DFT results

## Li3AgLu4Se8 [P-3m1]
mBEEF results
formation energy: -1.63 eV/atom

## TiRh6Ga [P4/mmm]
PET-OMat-S (machine-learned potential) results
lowest optical phonon at the zone centre (negative if imaginary): 86.63 cm⁻¹

## Ru3Pt [Imm2]
SevenNet-l3i5 (machine-learned potential) results
volume: 14.4 Å³/atom

## K2HgTiSe4 [I-42m]
MACE-MPA-0+D3(BJ) (machine-learned potential) results
shear modulus (Hill average): 10.83 GPa
Young's modulus (Hill average): 28.39 GPa
elastic constant C11: 42.00 GPa
elastic constant C12: 15.63 GPa
elastic constant C13: 12.90 GPa
elastic constant C33: 59.58 GPa

## La4Bi3Te [P2/c]
DFT (r2SCAN) results
lattice constant a: 8.105 Å
lattice constant b: 9.366 Å
lattice constant c: 8.110 Å
density: 7.498 g/cm³
mean distance to the nearest neighbour: 3.295 Å
β of the conventional cell: 109.5 °

## Ti3Mo2C2N3 [R3m], at 12 GPa
AM05 results
theoretical band gap: 0.00 eV

## MgPd5Zn2 [I4/mmm]
hybrid DFT (HSE06) results
density of states within about 0.2 eV of the Fermi level: 0.160 states/eV per atom

## Ta4V6GeSi [P-3m1], +2% (0001) biaxial strain
DFT (r2SCAN) results
volume: 15.1 Å³/atom

## Cd2SnGeP3As [P1]
DFT (r2SCAN) results
volume: 24.7 Å³/atom

## SbSe2 [C2/m], -1% biaxial strain in the (001) plane
HSE06+D3 results
theoretical smallest direct gap: 1.443 eV
energy relative to the unstrained cell: 1.533 meV/atom
mean in-plane stress, positive in tension: -0.869 GPa

## Ti2InN [P63/mmc]
LAK results
density of states within about 0.2 eV of the Fermi level: 0.528 states/eV per atom

## InGaAlTe3 [Cm], ε_biax = +2.4% in the (001) plane, all other strains zero
rev-vdW-DF2 results
hole mass (harmonic mean over directions): 0.563 m_e
energy relative to the unstrained cell: 6.518 meV/atom
mean in-plane stress, positive in tension: 1.274 GPa

## rock-salt NpAs
DFT (PBEsol) results
net magnetic moment: 1.88 μB/atom

## Hf6NiGa2 [P-62m], -1.5% strain along the [0001] axis, no transverse cell relaxation
SOGGA results
density of states within about 0.2 eV of the Fermi level: 0.992 states/eV per atom
uniaxial stress, positive in tension: -3.308 GPa

## Nb2Ta3Mo4 [P-3m1]
TM results
remark: doubtful: it includes the strain energy of another functional's geometry
formation energy: -0.14 eV/atom

## In6P4AsSb [P3m1], -3% (0001) biaxial strain
hybrid DFT (HSE06) results
theoretical band gap: 0.00 eV

## C4N5Se3 [P-1], at 4.5 gigapascals
rVV10 results
volume: 12.7 Å³/atom

## Nb5Ru [P4/mmm], +2% biaxial strain in the (001) plane
MACE-MPA-0 (machine-learned potential) results
energy relative to the unstrained cell: 15.55 meV/atom
mean in-plane stress, positive in tension: 6.922 GPa

## elpasolite Cs2NaYbCl6, -2.4% (001) biaxial strain
DFT (PBEsol) results
mean electron effective mass: 1.05 m_e

## PbCu3InS4 [Ama2]
DFT (r2SCAN) results
onset of strong absorption (10 per μm): 1.831 eV
reflectance at 589 nm: 35.97 %
refractive index at 589 nm: 3.721
extinction coefficient at 589 nm: 0.977
refractive index at 193 nm: 1.927
extinction coefficient at 193 nm: 2.050

## tetragonal SrSnO3 [I4/mcm], ε_[110] = -3.6%, uniaxial
rigid-ion Morse (force field) results
energy relative to the unstrained cell: 13.54 meV/atom
uniaxial stress, positive in tension: -9.336 GPa

## Ir4Rh5Ni [P4/mmm]
BEEF-vdW results
density of states within about 0.2 eV of the Fermi level: 1.291 states/eV per atom

## Ga7N2P2As3 [R3m]
DFT (r2SCAN) results
volume: 18.7 Å³/atom

## Pt5Ag [P-62m]
SevenNet-l3i5 (machine-learned potential) results
elastic constant C44: 46.74 GPa
Poisson's ratio (Hill average): 0.349
longitudinal speed of sound in a polycrystal: 3.384 km/s
transverse speed of sound in a polycrystal: 1.629 km/s
elastic Debye temperature: 214.4 K